Computed values

[r2SCAN meta-GGA] Sr2CaAl intermetallic (P4mm): EFG tensor eigenvalue V_zz for Ca = 0.41 ×10²¹ V/m², size of the Ca NMR quadrupolar coupling C_Q = 0.403 MHz, highest-frequency Ca NQR line = 0.086 MHz, EFG tensor eigenvalue V_zz for Al = -1.23 ×10²¹ V/m², size of the Al NMR quadrupolar coupling C_Q = 4.36 MHz, highest-frequency Al NQR line = 1.31 MHz
[r2SCAN meta-GGA] Fe2IrPt9 (P4/mmm): EFG tensor eigenvalue V_zz for Ir = 4.87 ×10²¹ V/m², iridium electric field gradient (EFG) asymmetry parameter = 0.01, size of the Ir NMR quadrupolar coupling C_Q = 96.0 MHz, highest-frequency Ir NQR line = 48.0 MHz
[r²SCAN+rVV10 with HSE06 band edges] HfTe3(001)/Ge(100) (remark: this method failed a lab check: a barrier's change between two metals on one substrate): electron injection barrier = 0.09 eV, hole injection barrier = 0.58 eV
[r²SCAN with HSE06 band edges] calcium zinc oxide (CaZn3O4) (Cm), chlorine incorporated on the oxygen sublattice (ClO), lattice site 2a (0.31 0 0.29), growth environment most favourable for its incorporation (remark: further charges may be stable): E_f(q = 0, E_F = E_VBM) = 0.30 eV
[r²SCAN with HSE06 band edges] ordered Hf0.75Ti0.25O2 (I-42m), antisite titanium on the hafnium sublattice (TiHf), 4d site at (0, 0.5, 0.25), at the chemical potential limit giving the lowest defect formation energy (remark: further charges may be stable): defect formation energy with E_F halfway between the VBM and CBM = 0.09 eV
[r²SCAN+rVV10 with HSE06 band edges] tetragonal ZrO2(001)/PbTe(100) heterointerface (remark: this method missed its lab check): electron barrier from PbTe into ZrO2 = 1.66 eV
[r²SCAN with HSE06 band edges] BiBa2SbO6 (C2/m), tungsten incorporated on the antimony sublattice (WSb) (remark: further charges may be stable): emission linewidth at room temperature for hole capture by the 0 charge state = 0.64 eV
[r²SCAN + SOC] Mn3Rh4Sn (I4/mmm): MCA constant = -0.18 MJ/m³, magnetocrystalline anisotropy energy = -0.044 meV per magnetic atom
[r²SCAN+rVV10] barium gold phosphide (Ba2AuP3) (P2_1/c): EFG tensor eigenvalue V_zz for Au = 41.9 ×10²¹ V/m², gold electric field gradient (EFG) asymmetry parameter = 0.30, size of the Au NMR quadrupolar coupling C_Q = 554 MHz, highest-frequency Au NQR line = 281 MHz
[r2SCAN meta-GGA] Na6OsO8 (P-1): E_form = -1.46 eV atom⁻¹
[HSE06 hybrid DFT] zinc-blende GeSi (F-43m), Au on Si's site (remark: further charges may be stable): (1+/0) thermodynamic transition level above the valence band edge = 0.31 eV, (1+/0) thermodynamic transition level below the conduction band edge = 0.79 eV, (0/1-) thermodynamic transition level above the valence band edge = 0.58 eV, (0/1-) thermodynamic transition level below the conduction band edge = 0.52 eV
[r²SCAN+rVV10] nickel iridium selenide (NiIr2Se5) (Cmcm): size of the Ir NMR quadrupolar coupling C_Q = 207 MHz, highest-frequency Ir NQR line = 103 MHz
[r2SCAN meta-GGA] AuSrBaGeSi2 (Fmmm): germanium electric field gradient (EFG) asymmetry parameter = 0.24
[r2SCAN meta-GGA] La20Fe8C12Te7 (Fm-3m): magnitude of the Fe spin magnetic moment with spin-orbit coupling = 2.27 μB
[r2SCAN meta-GGA] monoclinic lithium sulfate, at T = 300 K: a-axis κ_ph within one 100 nm crystallite = 3.3 W/m-K, b-axis lattice thermal conductivity of a single 100 nm grain = 4.8 W/m-K, lattice thermal conductivity κ_L of an individual 100 nm crystallite along the c axis = 3.3 W/m-K
[HSE06 hybrid DFT] AlCaTeO6 (P-31c): theoretical E_gap = 0.17 eV